Simulation summary

Q: What does SCAN give for Pb3Hg2S4Se (space group R3m) (remark: doubtful: the gap is so narrow that the bands may be crossed or inverted)?
A: The theoretical minimum direct band gap is 0.689 eV.